Calculated properties

Crystal & Symmetry & System & Functional & Remark & Total magnetic moment per atom [Bohr magnetons per atom] \\
\hline
U$_{3}$O$_{8}$ & Cmmm & (1 0 0) surface plane, 3.5 Å thick & HSE12 & - & 0.2 \\
MnAu8Cu2 & - & (110) film, about 8 Å thick (on the ordered crystal's own axes), with Pd for the outermost Au & r²SCAN & - & 0.4 \\
MnPt$_{4}$Ni$_{5}$ & P4/m & - & r²SCAN & - & 1.0 \\
ScIrCoSn & F$\bar{4}$3m & - & HSE & - & 0.3 \\
Na$_{3}$SbCo$_{2}$O$_{6}$ & C2/m & (0 1 0) surface plane, 9.1 Å thick & HSE & - & 0.5 \\
Mn2Sn3Pb & Fmm2 & - & r²SCAN & - & 0.9 \\
MgVN2 & R-3m & (10-10) surface, 4.2 Å film & GGA-PBEsol & - & 0.1 \\
Co$_{4}$Pt$_{3}$Ni & Immm & (0 1 0) surface plane, 5.6 Å thick & HISS & doubtful: the cells may be in different spin or electronic states, so their differences needn't come from the stated change & 1.3 \\
HfMn2O3 & P-62c & - & GGA-PBEsol & - & 1.2 \\
Cr$_{4}$ZnC$_{2}$P & P$\bar{6}$m2 & (11$\bar{2}$0) surface plane, 5.7 Å thick & HISS & - & 1.2 \\
MnCoFe$_{2}$Pd$_{6}$Ni$_{6}$ & I4mm & - & GGA-PBEsol & - & 1.1 \\
Ti5TaCo6 & - & (010) film, about 12 Å thick ({110} on the underlying cubic axes), with Pt for the outermost Co & HSE & - & 0.5 \\
Mn$_{2}$CoO$_{6}$ & C2/m & - & HSE12s & not the ground state & 0.8 \\
MnPdNi$_{6}$ & P$\bar{6}$m2 & - & r²SCAN & - & 1.1 \\
Co$_{3}$PtNi$_{2}$ & - & film, in (001) orientation,, around 10 angstroms thick, outermost cobalt swapped out for iron & HISS & doubtful: the run may have ended in a false, metastable or unconverged electronic or spin state & 1.6 \\
CoOsF$_{6}$ & R$\bar{3}$ & (11$\bar{2}$0) surface plane, 5.2 Å thick & HISS & - & 0.9 \\